First-principles data

Calculations on a Zn atom (neighbours O at 1.93, 1.98, 2.04 and 2.09 Å; nearest metal Ga at 2.99 Å; 2.55 Å from the defect) at interstitial H (charge +1; as a hydroxyl; nearest metals Zn at 2.4 Å, In at 2.5 Å, Zn at 2.6 Å, Ga at 3.3 Å and Ga at 3.7 Å) in InGaZnO4 (amorphous, low density, 4.75 g/cm³) with LAK ΔSCF on r²SCAN geometries (remark: not checked against measurements; a learned potential made the glass; without the cell's charged background, about 0.2 eV higher per unit of positive charge) yield a core-level Zn 2p binding-energy shift (relative to its element's mean in the defect-free film) of 0.03 eV.